First-principles data

Within r2SCAN, OPZr3 in R3, no. 146 (R3 order with 62% unlike pairs) is found to have a density of states within about 0.4 eV of the Fermi level of 0.490 states/eV per atom and an energy relative to the R-3 order with 25% unlike pairs of 35.03 meV/atom.